Formula & Symmetry & System & Functional & Remark & Result \\
\hline
Al₆TiW & No. 12 & neutral N in an interstitial position, cell size N_atoms = 24 & PBEsol & - & density of states within about 0.4 eV of the Fermi level 0.358 states/eV per atom \\
AlIrV₆ & No. 200 & neutral Ir-on-Al antisite defect, 32-atom supercell, referenced to the pure elements & r2SCAN & - & formation energy -1.13 eV \\
Co₄Ni & No. 87 & - & HSE06 & doubtful: the cell isn't fully relaxed & magnetic moment 1.73 μB/atom \\
ordered Cs₀.₅Rb₀.₅PbBi(010) surface & No. 44 & 14.0 Å slab & r2SCAN & - & ionization potential 3.63 eV \\
NiSi (nickel monosilicide) & No. 59 & - & PBEsol & - & density of states within about 0.4 eV of the Fermi level 0.282 states/eV per atom \\
perovskite YFO(100) surface & - & 8.3 Å slab & PBEsol & - & surface energy 1.13 J/m2 \\
AgCuHf₂K₂S₆ & No. 38 & - & PBEsol & doubtful & electron effective mass 0.63 m_e \\
cubic Laves phase Co₂Y & - & - & SCAN & - & density of states within about 0.4 eV of the Fermi level 0.845 states/eV per atom; spin polarisation near the Fermi level -47.77 %; largest spin moment on one atom 1.257 μB \\
P₂Sn & No. 205 & - & SG4 & - & density of states within about 0.4 eV of the Fermi level 0.243 states/eV per atom \\
VNbO4 & Cmm2 & (100) surface, 13.1 Å film & GAM & - & density of states within about 0.2 eV of the Fermi level 0.647 states/eV per atom; spin polarisation near the Fermi level 31.39 %; largest spin moment on one atom 1.790 μB \\
Al₃NZr₅ & No. 193 & C incorporated on the N sublattice, 1 of 4 replaced & PBEsol & - & density of states within about 0.4 eV of the Fermi level 0.716 states/eV per atom \\
B₄CrFe₂Mg & No. 47 & N incorporated on the B sublattice (3-fold site), 1 of 16 replaced & r2SCAN+rVV10 & - & largest spin moment on one atom 2.045 μB \\